{"compound": "Ir4GdGe2", "space_group": "P42/mnm", "method": "PBE+U", "lattice constant a [Å]": 7.743, "c-axis length [Å]": 3.947}
{"compound": "AlCo4CuSe8", "space_group": "F-43m", "method": "HSE06", "computed bandgap energy [eV]": 1.12}